Computed values

At the r2SCAN+rVV10 level, wurtzite GaN co-doped with Be (16.7% of cation sites) and Ge (16.7% of cation sites) (stress-free, single Ga32Be8Ge8N48 special quasirandom structure, lowest-barrier path found without constraints for polarization reversal in 48 formula units) (remark: not checked against measurements) shows a switching barrier of 103.7 meV per formula unit.

At the r2SCAN+rVV10 level, polar orthorhombic (Pca21) ZrO2 with La on 3.12% of the cation sites and H on 1.56% of the anion sites (no applied stress, one quasirandom Zr31LaO63H supercell, single-domain homogeneous reversal, Pbcm-mediated, O crossing from one side of the cation planes to the other) (remark: not checked against measurements) shows a switching barrier of 128.4 meV per formula unit, an energy of the reversed state relative to the start, with the dopants left in place of -0.1 meV per formula unit and a spontaneous polarization (half the charge switched along c) of 65.8 μC/cm².

According to r2SCAN, wurtzite AlN co-doped with Zn (16.7% of cation sites) and Hf (16.7% of cation sites) ((0001)-oriented film at +1% biaxial strain, single Al32Zn8Hf8N48 special quasirandom structure, lowest unconstrained polarization-switching path found for 48 formula units) (remark: not checked against measurements) has a switching barrier of 69.0 meV per formula unit.

At the HSE06 on r2SCAN+rVV10 geometries level, wurtzite AlN co-doped with Zn (16.7% of cation sites) and Ti (16.7% of cation sites) ((0001)-oriented film at -3% biaxial strain, single Al32Zn8Ti8N48 special quasirandom structure, lowest unconstrained polarization-switching path found for 48 formula units) (remark: not checked against measurements) shows a switching barrier of 84.1 meV per formula unit.

According to HSE06 on r2SCAN+rVV10 geometries, wurtzite GaN co-doped with Be (16.7% of cation sites) and Zr (16.7% of cation sites) (stress-free, single Ga32Be8Zr8N48 special quasirandom structure, lowest-barrier path found without constraints for polarization reversal in 48 formula units) (remark: not checked against measurements) has a switching barrier of 68.7 meV per formula unit.

At the r2SCAN+rVV10 level, orthorhombic Pca2₁ Hf0.5Zr0.5O2 (ε = +2% (biaxial), (101) film, Hf16Zr16O64 SQS supercell, uniform P reversal along the tetragonal-mediated path) (remark: not checked against measurements; the tetragonal structure is distorted) shows a switching barrier of 43.4 meV per formula unit, a spontaneous polarization (half the charge switched along c) of 48.1 μC/cm² and a spontaneous polarization (normal to the film) of 34.0 μC/cm².

At the r2SCAN level, polar orthorhombic (Pca21) Hf0.5Zr0.5O2 with Ag on 6.25% of the cation sites and compensating vacancies on 4.69% of the O sites (stress-free, one quasi-random Hf15Zr15Ag2O61 cell, lowest unconstrained path found for polarization reversal in 32 formula units) (remark: not checked against measurements; its saddle is one of uniform reversal) shows a switching barrier of 13.7 meV per formula unit.

According to r2SCAN+rVV10, wurtzite AlN co-doped with Mg (16.7% of cation sites) and Si (16.7% of cation sites) ((0001) film, +1% biaxial strain, Al32Mg8Si8N48 SQS cell, homogeneous polarization switching via the h-BN-like structure) (remark: not checked against measurements) has a switching barrier of 364.6 meV per formula unit, an energy of the reversed state relative to the start, with the dopants left in place of 1.1 meV per formula unit and a spontaneous polarization (half the charge switched along c) of 129.7 μC/cm².

At the LDA level, yttrium-doped HfO2 in the polar Pca2_1 phase, Y on 6.25% of cation sites with compensating V_O on 1.56% of O sites (ε = +1% (biaxial), (001) film, Hf30Y2O63 SQS supercell, uniform P reversal along the tetragonal-mediated path) (remark: not checked against measurements; the tetragonal structure is no minimum here, so the path may pass by others) shows a switching barrier of 66.2 meV per formula unit, an energy of the reversed state relative to the start, with the dopants left in place of 15.4 meV per formula unit and a spontaneous polarization (half the charge switched along c) of 49.2 μC/cm².

According to HSE06 on r2SCAN+rVV10 geometries, polar orthorhombic (Pca21) HfO2 with Sr on 6.25% of the cation sites and Mo on 6.25% of the cation sites (stress-free, one quasi-random Hf28Sr2Mo2O64 cell, uniform polarization reversal with oxygen crossing the cation planes, through Pbcm) (remark: not checked against measurements) has a switching barrier of 164.0 meV per formula unit.

At the PBEsol level, polar orthorhombic (Pca21) Hf0.25Zr0.75O2 with La on 6.25% of the cation sites and compensating vacancies on 1.56% of the O sites (stress-free, one quasi-random Zr23Hf7La2O63 cell, lowest unconstrained path found for polarization reversal in 32 formula units) (remark: not checked against measurements) shows a switching barrier of 31.4 meV per formula unit.

At the LDA level, magnesium-doped Hf0.5Zr0.5O2 in the polar Pca2_1 phase, Mg on 3.12% of cation sites with compensating V_O on 1.56% of O sites ((001)-oriented film at +3% biaxial strain, single Zr16Hf15MgO63 special quasirandom structure, lowest unconstrained polarization-switching path found for 32 formula units) (remark: not checked against measurements; the path passes a structure below both polar states; its saddle is one of uniform reversal) shows a switching barrier of 13.0 meV per formula unit.

At the r2SCAN+rVV10 level, wurtzite AlN with Y on 8.33% of the cation sites ((0001) film at 0% biaxial strain, one quasi-random Al44Y4N48 cell, uniform polarization reversal through the layered hexagonal structure) (remark: not checked against measurements) shows a switching barrier of 408.0 meV per formula unit and an energy of the reversed state relative to the start, with the dopants left in place of 0.6 meV per formula unit.

At the HSE06 on r2SCAN+rVV10 geometries level, lutetium-doped Hf0.5Zr0.5O2 in the polar Pca2_1 phase, Lu on 6.25% of cation sites with compensating V_O on 1.56% of O sites ((111)-oriented film at 0% epitaxial strain, biaxial, one Hf15Zr15Lu2O63 special quasirandom structure, uniform switching in which polar layers become spacers and vice versa) (remark: not checked against measurements) shows a switching barrier of 48.0 meV per formula unit.

According to r2SCAN, polar orthorhombic (Pca21) Hf0.25Zr0.75O2 with Y on 6.25% of the cation sites and compensating vacancies on 1.56% of the O sites (stress-free, one quasi-random Zr23Hf7Y2O63 cell, uniform polarization reversal with oxygen crossing the cation planes, through Pbcm) (remark: not checked against measurements) has a switching barrier of 150.2 meV per formula unit, an energy of the reversed state relative to the start, with the dopants left in place of 3.1 meV per formula unit and a spontaneous polarization (half the charge switched along c) of 67.5 μC/cm².

At the r2SCAN+rVV10 level, wurtzite AlN co-doped with Ga (8.33% of cation sites) and La (8.33% of cation sites) (stress-free, single Al40Ga4La4N48 special quasirandom structure, lowest-barrier path found without constraints for polarization reversal in 48 formula units) (remark: not checked against measurements) shows a switching barrier of 68.1 meV per formula unit.

According to PBEsol, polar orthorhombic (Pca21) Hf0.5Zr0.5O2 with Gd on 12.5% of the cation sites and F on 6.25% of the anion sites (no applied stress, one quasirandom Hf14Zr14Gd4O60F4 supercell, single-domain homogeneous reversal, Pbcm-mediated, O crossing from one side of the cation planes to the other) (remark: not checked against measurements) has a switching barrier of 140.8 meV per formula unit, an energy of the reversed state relative to the start, with the dopants left in place of 1.9 meV per formula unit and a spontaneous polarization (half the charge switched along c) of 64.1 μC/cm².

According to r2SCAN, calcium-doped wurtzite ZnS (33.3% of cation sites) (unstressed, one Zn32Ca16S48 SQS, uniform polarity inversion across the flat-layer hexagonal state) (remark: not checked against measurements) has a switching barrier of 154.2 meV per formula unit, an energy of the reversed state relative to the start, with the dopants left in place of 2.0 meV per formula unit and a spontaneous polarization (half the charge switched along c) of 49.3 μC/cm².

According to PBEsol, polar orthorhombic (Pca21) HfO2 with La on 6.25% of the cation sites and Nb on 6.25% of the cation sites ((001) film at -2% biaxial strain, one quasi-random Hf28La2Nb2O64 cell, uniform polarization reversal through the tetragonal structure) (remark: not checked against measurements) has a switching barrier of 49.9 meV per formula unit, an energy of the reversed state relative to the start, with the dopants left in place of -6.5 meV per formula unit and a spontaneous polarization (half the charge switched along c) of 57.8 μC/cm².

According to r2SCAN+rVV10, wurtzite AlN with Sr on 8.33% of the cation sites and Si on 8.33% of the cation sites (stress-free, one quasi-random Al40Sr4Si4N48 cell, lowest unconstrained path found for polarization reversal in 48 formula units) (remark: not checked against measurements) has a switching barrier of 79.7 meV per formula unit.

According to r2SCAN+rVV10, wurtzite GaN with substitutional Mg on 18.8% of cations, charge-compensated by N vacancies on 6.25% of the N sublattice (stress-free, single Ga39Mg9N45 special quasirandom structure, lowest-barrier path found without constraints for polarization reversal in 48 formula units) (remark: not checked against measurements) has a switching barrier of 84.2 meV per formula unit.

At the r2SCAN+rVV10 level, wurtzite-type ZnO containing La at 12.5% of cation sites and charge-balancing cation vacancies at 6.25% of cation sites (unstressed, one Zn39La6O48 SQS, uniform polarity inversion across the flat-layer hexagonal state) (remark: not checked against measurements) shows a switching barrier of 139.8 meV per formula unit, an energy of the reversed state relative to the start, with the dopants left in place of 23.5 meV per formula unit and a spontaneous polarization (half the charge switched along c) of 83.7 μC/cm².

According to PBEsol, beryllium-doped wurtzite ZnO (8.33% of cation sites) ((0001) film, -2% biaxial strain, Zn44Be4O48 SQS cell, homogeneous polarization switching via the h-BN-like structure) (remark: not checked against measurements) has a switching barrier of 309.7 meV per formula unit, an energy of the reversed state relative to the start, with the dopants left in place of 0.1 meV per formula unit and a spontaneous polarization (half the charge switched along c) of 96.7 μC/cm².

At the r2SCAN level, polar orthorhombic (Pca21) HfO2 with La on 6.25% of the cation sites and compensating vacancies on 1.56% of the O sites ((111) film at -2% biaxial strain, one quasi-random Hf30La2O63 cell, lowest unconstrained path found for polarization reversal in 32 formula units) (remark: not checked against measurements) shows a switching barrier of 53.1 meV per formula unit.